First-principles data

At the SevenNet-l3i5 (machine-learned potential) level, Bi2Ru2O7 pyrochlore shows a volume of 13 Å³ per atom.
According to SevenNet-l3i5+D3(BJ) (machine-learned potential), Al3GaN4 in P3m1 has a volume of 11 Å³ per atom.